HSE06 predicts that BiOsO4 (space group Cmcm, No. 63) has a theoretical direct band gap of 1.98 eV.
r2SCANh predicts that alpha-SnWO4 has a theoretical direct band gap of 2.21 eV, a theoretical band-gap energy (incl. SOC) of 2.10 eV, a ρ_calc of 7.40 g/cc and a decomposition energy (negative if stable) of 7 meV atom⁻¹. Measurements on SnWO4 (Pnna) find a band gap of 1.7 eV (α, orthorhombic). Measurements on SnWO4 (β (cubic), P213) find a band gap of 2.7 eV (direct, approximate).
HSEsol predicts that LiGaGeSe4 (space group I-4) has a theoretical direct band gap of 2.95 eV and a ρ_calc of 4.48 g/cc.
HSE06 gives MgMnO2 (space group R-3m) a theoretical direct band gap of 3.64 eV.